DFT results

Calculations on the reaction O-H* + Sn(OMe)4 → O-Sn(OMe)3* + MeOH (first ligand exchange) on α-cristobalite SiO2(101) slab with 4.9 single Si–OH groups per square nanometer of surface (1.63 nm² supercell) with r²SCAN+rVV10 (remark: charges from the smooth valence density) yield a Bader charge on the reacting H atom in the transition state of 0.65 e and a Bader charge on the reacting Sn atom in the transition state of 2.50 e.